{"compound": "Ti5Ru", "space_group": "P63/mmc", "method": "DFT-PBEsol", "near-Fermi-level density of states (DOS, window half-width ≈ 0.4 eV) [states/eV per atom]": 1.411, "polycrystalline shear modulus in the Voigt-Reuss-Hill approximation [GPa]": 42.09, "E_Hill [GPa]": 114.6, "elastic constant C11 [GPa]": 187.3, "elastic constant C12 [GPa]": 95.50, "elastic constant C13 [GPa]": 118.0}
{"compound": "Cu2AgInP2O8", "space_group": "C2/m", "method": "DFT-PBEsol", "remark": "doubtful: the cell and its end members may not have kept one structure", "E_mix (ref. Ag3InP2O8 and Cu3InP2O8, both C2/m) [meV per atom]": -2.361}
{"compound": "Pd6Au5Zn", "space_group": "Immm", "system": "Pt substituting for Au (site 2 of 3), 6.67% Pt", "method": "DFT-PBEsol", "a-axis lattice constant [angstrom]": 3.999, "lattice parameter b [angstrom]": 7.703, "c [angstrom]": 11.98, "⟨dNN⟩ (dopant site, 12-fold coordination) [angstrom]": 2.792, "per-atom volume change ΔV/V0 [%]": -0.517}
{"compound": "PuCl3", "space_group": "P63/m", "method": "DFT (r2SCAN)", "remark": "doubtful", "near-Fermi-level density of states (DOS, window half-width ≈ 0.2 eV) [states/eV per atom]": 1.197, "spin polarization P close to the Fermi level [%]": 100}
{"compound": "Cs2Sr2PAs", "space_group": "P4mm", "system": "Si substituting for As, 25% Si", "method": "LC-ωPBE", "remark": "doubtful: differences from other cells or methods may come from unequal k-meshes, smearings or other settings", "maximum spin magnetic moment on a single atom [Bohr magnetons]": 0.483}
{"compound": "La4Zn3Ga", "space_group": "R-3m", "system": "(11-20)-oriented surface, thickness t = 10.4 Å", "method": "HISS", "near-Fermi-level density of states (DOS, window half-width ≈ 0.2 eV) [states/eV per atom]": 0.689}
{"compound": "Ru5Ni2Al7", "space_group": "P4/mmm", "method": "BEEF-vdW", "near-Fermi-level density of states (DOS, window half-width ≈ 0.4 eV) [states/eV per atom]": 0.598}
{"compound": "Ru2Si", "space_group": "C2/m", "system": "(001)-oriented surface, thickness t = 16.2 Å", "method": "HSE12s", "remark": "doubtful: it includes the strain energy of another functional's geometry", "E_surf [J/m²]": 2.45}
{"compound": "Ra2ScPtO6", "space_group": "Fm-3m", "method": "DFT-PBEsol", "near-Fermi-level density of states (DOS, window half-width ≈ 0.4 eV) [states/eV per atom]": 0.539}
{"compound": "Sr2Ca2Mg", "space_group": "I4/mmm", "method": "rMGGAC", "near-Fermi-level density of states (DOS, window half-width ≈ 0.2 eV) [states/eV per atom]": 0.892}
{"compound": "Y3RuO7", "space_group": "C2221", "system": "substitutional Lu on the Y site (6-fold site), 1 out of 12", "method": "hybrid DFT (HSE06)", "remark": "not the ground state; doubtful: it includes the strain energy of another functional's geometry", "substitution energy [eV]": 0.32}
{"compound": "TaSn2", "space_group": "P6222", "system": "(11-20)-oriented surface, thickness t = 11.6 Å", "method": "DFT (r2SCAN)", "E_surf [J/m²]": 1.19}